First-principles data

With r2SCAN meta-GGA, we obtain for RuRhPt6 [P4/mmm] a density of states within about 0.4 eV of the Fermi level of 1.428 states/eV per atom.

Calculations on OsAcRb<sub>2</sub>O<sub>6</sub> [Fm-3m, No. 225] with r2SCAN meta-GGA yield a density of states within about 0.4 eV of the Fermi level of 0.507 states/eV per atom.

With HSE06 hybrid DFT, we obtain for S substituting for O (next to 2 Ir and 1 Ni) in IrNiO4 [I41md] (1 in 16) a density of states within about 0.4 eV of the Fermi level of 0.146 states/eV per atom, a spin polarisation near the Fermi level of 48.72 %, a net spin moment of the cell of 4.001 μB and a largest spin moment on one atom of 1.662 μB.

Calculations on Ge<sub>Si</sub> in Ru<sub>3</sub>WSi<sub>2</sub> [P4/mmm, No. 123] (12.5% Ge substitution) with HISS yield a density of states within about 0.4 eV of the Fermi level of 0.273 states/eV per atom.

Calculations on Sc6O5 [C2/m] with HSE06 hybrid DFT yield a density of states within about 0.4 eV of the Fermi level of 0.396 states/eV per atom.

Calculations on neutral Va<sub>Sb</sub> in Ni<sub>9</sub>MgSb<sub>2</sub> [P4/mmm, No. 123] (calculated in a cell of 48 atoms) with DFT (PBEsol) yield a density of states within about 0.4 eV of the Fermi level of 1.000 states/eV per atom, a spin polarisation near the Fermi level of -17.07 %, a net spin moment of the cell of 4.88 μB and a largest spin moment on one atom of 0.331 μB.

Calculations on neutral Va<sub>Al</sub> (next to 8 Al and 4 Ta) in Al<sub>4</sub>TaTi [I-4m2, No. 119] (calculated in a cell of 24 atoms) with TM yield a density of states within about 0.4 eV of the Fermi level of 0.481 states/eV per atom.

Calculations on a neutral Hf vacancy (site 1 of 3) in Hf3VC2As2 [P3m1] (32-atom cell) with r2SCAN meta-GGA yield a density of states within about 0.4 eV of the Fermi level of 0.462 states/eV per atom.

With HSE06 hybrid DFT, we obtain for Ba2MoO4 [I4/mmm] (remark: doubtful: a missing or small moment may come from starting with too little spin, or none) a density of states within about 0.4 eV of the Fermi level of 0.310 states/eV per atom.

Calculations on Br<sub>Se</sub> in SnHgCu<sub>2</sub>SeTe<sub>3</sub> [Cm, No. 8] (substitution level 1/4) with DFT (PBEsol) yield a density of states within about 0.4 eV of the Fermi level of 0.192 states/eV per atom.

With DFT (PBEsol), we obtain for neutral Va<sub>Se</sub> in YCaSeS [R3m, No. 160] (calculated in a cell of 28 atoms) a density of states within about 0.4 eV of the Fermi level of 0.367 states/eV per atom.

With rev-vdW-DF2, we obtain for Cr<sub>2</sub>NbSe<sub>5</sub>S [Cm, No. 8] a density of states within about 0.4 eV of the Fermi level of 0.504 states/eV per atom, a spin polarisation near the Fermi level of 27.67 %, a largest spin moment on one atom of 2.485 μB and an energy of mixing from NbCr2Se6 and NbCr2S6 in the C2/m structure of -3.693 meV/atom.

With WC, we obtain for Al<sub>6</sub>CuLa<sub>2</sub>Si<sub>4</sub> [R-3m, No. 166] a density of states within about 0.4 eV of the Fermi level of 0.295 states/eV per atom.

With r2SCAN meta-GGA, we obtain for Pt substituting for Cu in Cu2GeTe3 [Cm] (1 in 10) a density of states within about 0.4 eV of the Fermi level of 0.258 states/eV per atom.

With HSE06 hybrid DFT, we obtain for Pt<sub>Pd</sub> in MoSi2-type PdTi<sub>2</sub> [I4/mmm, No. 139] (11.1% Pt substitution) a density of states within about 0.4 eV of the Fermi level of 0.499 states/eV per atom.

Calculations on neutral Va<sub>Zn</sub> in ZnPt<sub>2</sub>Rh [Cmmm, No. 65] (calculated in a cell of 32 atoms) with r2SCAN+SOC yield a density of states within about 0.4 eV of the Fermi level of 0.759 states/eV per atom.

With rev-vdW-DF2, we obtain for a neutral Bi-on-Mg antisite in MgBi2 [C2/m] (36-atom cell) (remark: doubtful: the cells may differ in a second way, such as a distortion that only some of them made, so their differences needn't come from the stated change) a density of states within about 0.4 eV of the Fermi level of 0.453 states/eV per atom.

With r2SCAN meta-GGA, we obtain for neutral H<sub>i</sub> in Sn<sub>4</sub>Cu<sub>5</sub>Au [P1, No. 1] (calculated in a cell of 30 atoms) a density of states within about 0.4 eV of the Fermi level of 0.291 states/eV per atom.

With r2SCAN meta-GGA, we obtain for Cr<sub>2</sub>MnGeSe<sub>6</sub> [R3, No. 146] a density of states within about 0.4 eV of the Fermi level of 0.345 states/eV per atom, a spin polarisation near the Fermi level of 39.10 % and a largest spin moment on one atom of 4.019 μB.

With r2SCAN meta-GGA, we obtain for Sn<sub>2</sub>Cr<sub>2</sub>AgCuSe<sub>8</sub> [Imm2, No. 44] a density of states within about 0.4 eV of the Fermi level of 0.181 states/eV per atom, a spin polarisation near the Fermi level of 15.43 %, a largest spin moment on one atom of 3.124 μB and an energy of mixing from CuCrSnSe4 and AgCrSnSe4 in the Imma structure of 6.456 meV/atom.

Calculations on Au<sub>2</sub>Pt [I4/mmm, No. 139] with r2SCAN+rVV10 yield a density of states within about 0.4 eV of the Fermi level of 0.423 states/eV per atom.

Calculations on Rh<sub>Pt</sub> (site 4 of 4) in ordered PtS<sub>0.25</sub>Se<sub>1.75</sub> [P3m1, No. 156] (substitution level 1/12) with OFR2 yield a density of states within about 0.4 eV of the Fermi level of 0.184 states/eV per atom.

Calculations on Ir<sub>2</sub>Ba<sub>4</sub>O<sub>9</sub> [P-3m1, No. 164] with r2SCAN meta-GGA yield a density of states within about 0.4 eV of the Fermi level of 0.276 states/eV per atom, a spin polarisation near the Fermi level of -74.84 % and a largest spin moment on one atom of 1.147 μB.

With r2SCAN+SOC, we obtain for Cu<sub>Au</sub> in AuPd<sub>8</sub>Ca<sub>3</sub> [R3m, No. 160] (substitution level 1/4) a density of states within about 0.4 eV of the Fermi level of 0.517 states/eV per atom.

With HSE12, we obtain for neutral Va<sub>Se</sub> in ScYCSe [P6<sub>3</sub>mc, No. 186] (calculated in a cell of 32 atoms) a density of states within about 0.4 eV of the Fermi level of 0.167 states/eV per atom.

Calculations on Nb2MoNi [P4/mmm] with r2SCAN+SOC yield a density of states within about 0.4 eV of the Fermi level of 0.907 states/eV per atom.

With HSE06 hybrid DFT, we obtain for Nb<sub>Ni</sub> in L12 Ni<sub>3</sub>Ge (substitution level 1/24) a density of states within about 0.4 eV of the Fermi level of 0.402 states/eV per atom.

With r2SCAN+SOC, we obtain for In<sub>Sn</sub> (site 1 of 2) in Sn<sub>6</sub>Rh<sub>4</sub>La [I-42m, No. 121] (substitution level 1/18) a density of states within about 0.4 eV of the Fermi level of 0.368 states/eV per atom.

Calculations on Fe<sub>Ir</sub> in IrCoSr<sub>3</sub>O<sub>6</sub> [R-3c, No. 167] (substitution level 1/4) with r2SCAN meta-GGA yield a density of states within about 0.4 eV of the Fermi level of 0.378 states/eV per atom, a spin polarisation near the Fermi level of -87.01 %, a net spin moment of the cell of 17 μB and a largest spin moment on one atom of 2.728 μB.

With r2SCAN meta-GGA, we obtain for a neutral Co-on-Nb antisite (next to 1 Co and 7 Mo) in Nb6Mo5Co [C2/m] (24-atom cell) a density of states within about 0.4 eV of the Fermi level of 0.697 states/eV per atom, a spin polarisation near the Fermi level of 9.83 %, a net spin moment of the cell of 4.316 μB and a largest spin moment on one atom of 1.894 μB.

Calculations on neutral Va<sub>S</sub> (next to 1 Hf and 2 Re) in Re<sub>3</sub>HfS<sub>4</sub>Te<sub>4</sub> [R3m, No. 160] (calculated in a cell of 24 atoms) with HSE06 hybrid DFT yield a density of states within about 0.4 eV of the Fermi level of 0.376 states/eV per atom.

Calculations on Zr<sub>Nb</sub> (site 2 of 2) in TiNb<sub>2</sub>Ta<sub>2</sub>C<sub>5</sub> [R3m, No. 160] (substitution level 1/8) with HSE06 hybrid DFT yield a density of states within about 0.4 eV of the Fermi level of 0.261 states/eV per atom.